DFT results

LiAg2TaSe4 (I-4, tetragonal), -1.5% axial strain in the [100] direction; PBEsol (remark: doubtful); hole conductivity effective mass (directional harmonic mean): 0.797 m_e
MgAg2SiTe3S (P1, triclinic); HSE06 (remark: doubtful); hole conductivity effective mass (directional harmonic mean): 0.358 m_e
ordered AgAl0.5Ga0.5O2 (C2/m, monoclinic); vdW-DF2 (remark: doubtful); hole conductivity effective mass (directional harmonic mean): 2.191 m_e
C2H8ClN5O (P-1, triclinic), -1.5% axial strain in the [001] direction; r2SCAN+D4; hole conductivity effective mass (directional harmonic mean): 3.983 m_e; strain energy: 0.249 meV atom⁻¹; uniaxial stress (tension positive): -0.599 GPa